DFT results

amorphous InGaZnO4, O atom (bonded to 3 In and 1 Zn at 1.94 to 2.34 Å), defect-free, quenched sample 7
functional: LAK on r2SCAN geometries
remark: such values missed their lab check; a learned potential made the glass; the sign means little, as η is near 1
¹⁷O C_Q: -2.34 MHz